First-principles data

* NbAuSe₂ (P6₃/mmc, #194): r²SCAN number of electrons in occupied 5d states per Au atom 9.6, centroid of the occupied Au 5d PDOS (EF = 0) -3.93 eV, number of electrons in occupied 4d states per Nb atom 4.3, centroid of the occupied Nb 4d PDOS (EF = 0) -2.87 eV, number of electrons in occupied 4p states per Se atom 4.4, centroid of the occupied Se 4p PDOS (EF = 0) -4.17 eV